DFT results

formula & system & theory & remark & s-projected atomic spin population (PAW sphere) [electrons] & α minus β p-electron population in the atom's PAW sphere [electrons] & l = 2 spin population in the atom's PAW augmentation sphere [electrons] \\
\hline
InGaZnO$_4$ in the amorphous state & Zn atom (neighbours O at 1.96, 2.00, 2.01 and 2.07 Å; nearest metal In at 2.95 Å; 2.26 Å from the defect) at an O vacancy holding one H (charge 0; as H on metal; the missing O was bonded to 2 In, 1 Ga and 1 Zn; nearest metals Ga at 2.1 Å, In at 2.2 Å, Zn at 2.3 Å, In at 2.3 Å and Zn at 3.3 Å) & HSE06 on r2SCAN geometries & a learned potential made the glass; the structure isn't a minimum in HSE06; it may ionize in a larger cell; this form is never the stable one in HSE06 & 0.005 & 0.007 & 0.010 \\